Calculated properties

| Compound | Space group | System | Theory | Computed E_opt (lowest bright exciton, QP gap from G0W0) [eV] |
|---|---|---|---|---|
| S3O8 | P1 | gap: G0W0 | the Bethe-Salpeter equation (on r2SCAN's bands, from G0W0's gap) | 5.59 |